{"formula": "theta-aluminum oxide", "case": "complex of substitutional Mg on the Al site and substitutional Mg on the Al site, charge 0, spin 1, on the Al site with 6 O at a mean 1.93 Å and the Al site with 6 O at a mean 1.93 Å, about Ci symmetry, nucleus: O with 3 Al at 1.77 to 1.88 Å, 2.61 Å from the atom with the most spin, mean of 2 alike", "xc": "DD-PBE0 on HSE06 geometries", "¹⁷O Fermi contact term [MHz]": -6.00, "anisotropic ¹⁷O hyperfine coupling constant b (A∥ = a + 2b) [MHz]": -4.16, "quadrupolar coupling constant χ of oxygen-17 [MHz]": 3.98, "atomic spin population (Voronoi partitioning) [electrons]": 0.044}
{"formula": "monoclinic HfO2", "sg": "P21/c", "case": "La on Hf's site next to interstitial Cu, charge +1, spin 1/2, about C1 symmetry, nucleus: O with 1 Cu at 1.92 Å and 3 Hf at 2.13 to 2.21 Å, 1.92 Å from the atom with the most spin", "xc": "r²SCAN on HSE06 geometries", "remark": "in a test radical the isotropic part was over 25% off the all-electron value", "¹⁷O Fermi contact term [MHz]": -44.2, "anisotropic ¹⁷O hyperfine coupling constant b (A∥ = a + 2b) [MHz]": -19.0}
{"formula": "monoclinic zirconium dioxide", "case": "substitutional Pb on the Zr site, charge -1, spin 1/2, about C1 symmetry, nucleus: O with 2 Zr at 2.00 to 2.10 Å and 1 Pb at 2.19 Å, 2.19 Å from the atom with the most spin", "xc": "r²SCAN on HSE06 geometries", "remark": "this charge is never the stable one; in a test radical the isotropic part was over 25% off the all-electron value", "¹⁷O Fermi contact term [MHz]": -61.5, "anisotropic ¹⁷O hyperfine coupling constant b (A∥ = a + 2b) [MHz]": -14.7}
{"formula": "MgO", "sg": "Fm-3m", "case": "Li on Mg's site next to Li on Mg's site, charge 0, spin 1, about D2h symmetry, nucleus: O with 5 Mg at 2.07 to 2.10 Å and 1 Li at 2.12 Å, 3.04 Å from the atom with the most spin, mean of 4 alike", "xc": "DD-PBE0 on HSE06 geometries", "remark": "HSE06, which gave the structure, may spread the hole too far", "¹⁷O Fermi contact term [MHz]": -2.84, "anisotropic ¹⁷O hyperfine coupling constant b (A∥ = a + 2b) [MHz]": -2.92, "quadrupolar coupling constant χ of oxygen-17 [MHz]": -0.66, "atomic spin population (Voronoi partitioning) [electrons]": 0.038}
{"formula": "HfZrO4", "sg": "Pc", "case": "La on Zr's site next to N on O's site, polar orthorhombic phase, Hf and Zr in alternate (001) planes, charge +1, spin 1/2, on the O site with 2 Hf and 2 Zr at a mean 2.19 Å, about C1 symmetry, nucleus: O with 2 Zr at 2.12 to 2.27 Å and 2 Hf at 2.13 to 2.36 Å, 2.67 Å from the atom with the most spin", "xc": "DD-PBE0 on HSE06 geometries", "¹⁷O Fermi contact term [MHz]": -2.66, "anisotropic ¹⁷O hyperfine coupling constant b (A∥ = a + 2b) [MHz]": -2.61, "quadrupolar coupling constant χ of oxygen-17 [MHz]": -1.18, "atomic spin population (Voronoi partitioning) [electrons]": 0.014}